{"formula": "Hg2Cd3S2Te3", "sg": "Imm2", "xc": "HISS", "electron effective mass m* [mₑ]": 0.09}
{"formula": "V4Ni", "sg": "C2/m", "case": "-1.5% biaxial strain in the (001) plane", "xc": "PET-OMat-S (machine-learned potential)", "ΔE vs. the undeformed cell [meV per atom]": 3.610, "direction-averaged in-plane stress σ_ip (positive for tension) [GPa]": -2.959}
{"formula": "Li2TlAs", "sg": "Fm-3m", "xc": "MACE-MPA-0 (machine-learned potential)", "E_f [eV per atom]": -0.40}
{"formula": "LiCuGa2Se4", "sg": "I-4", "case": "+1.5% uniaxial strain along [110], other dimensions held", "xc": "r2SCAN", "ΔE vs. the undeformed cell [meV per atom]": 1.420, "uniaxial normal stress (compression negative) [GPa]": 1.329}